crystal; case; method; d(Si–Si) for the bond to the leaving group [Å]; new Si–N bond length [Å]; angle θ between the newly formed bond and the bond to the leaving group (LG) [°]
second intermediate in the aqueous cleavage of the Si-Si bond of Si(SiH3)2(OH)-SiH3 (a cluster model of silicon) by NH3; "3 further explicit waters, etchant at 1 mol/L, associative path; at this point: with the bond broken and a new group on the center"; B3LYP-D4/C-PCM; 4.002; 1.853; 98